Q: What does GGA-PBEsol give for La2CoNiO5 [P-1] (remark: doubtful)?
A: The enthalpy of mixing ΔH$_{mix}$ from the C2/c end members La$_{2}$Ni$_{2}$O$_{5}$ and La$_{2}$Co$_{2}$O$_{5}$ is 0.916 meV/atom.